Computed values

Q: What does TPSS give for Ta2O5 [No. 139] (remark: doubtful: it includes the strain energy of another functional's geometry)?
A: The relative total energy (Pmmn phase taken as zero) is 130.3 meV atom⁻¹.